{"formula": "Ba2OsBiO6", "sg": "R-3", "case": "-0.75% uniaxial strain along [1-100]", "xc": "rev-vdW-DF2", "remark": "not the ground state", "net moment [μB per atom]": 0.3}